Simulation summary

[DFT-PBEsol] interstitial N segregated to the (103)[010] STGB of C11b-structured MoSi₂, solute concentration at the boundary of 1 atom/0.99 nm² (remark: not checked against measurements): segregation energy from an interstitial site in bulk MoSi2 (negative if bound) (most stable site) = -1.07 eV
[DFT (r2SCAN)] F interstitial at the coincidence-lattice interface between tetragonal MoSi₂(110) and Si-terminated 3C-SiC(111), Γ = 1/0.71 atoms/nm², 4:9 interface supercell, twisted by 0.1°, SiC lattice strained -2% and -2.3% (remark: not checked against measurements; an idealized interface, with no sites tried inside the SiC): segregation energy from an interstitial site in bulk MoSi2 (negative if bound) (most stable site) = -4.80 eV
[DFT (r2SCAN)] interstitial C at the coincidence interface of tetragonal MoSi2(110) with Ti(0001), most stable interstitial site, one solute atom per 0.71 nm², matched at 4:9 surface cells, rotated by 0.1°, Ti strained by 2.8% and 2.5% (remark: not checked against measurements; an idealized interface, with no sites tried inside the Ti): segregation energy from an interstitial site in bulk MoSi2 (negative if bound) = -5.36 eV
[DFT-PBEsol] interstitial B at the coincidence interface of tetragonal MoSi2(110) with Ti-terminated TiN(111), one solute atom per 0.71 nm², matched at 4:9 surface cells, rotated by 0.1°, TiN strained by 0.9% and 0.6% (remark: not checked against measurements; an idealized interface, with no sites tried inside the TiN): segregation energy from an interstitial site in bulk MoSi2 (negative if bound) (most stable site) = -1.81 eV